First-principles data

Formula & Symmetry & System & Theory & Work function φ [eV] \\
\hline
TiW4 & C2/m & (100) surface, 6.4 Å film & PBEsol & 4.44 \\